Simulation summary

Na2ZrI6 (space group R-3) by HSE -> calculated band gap 2.64 eV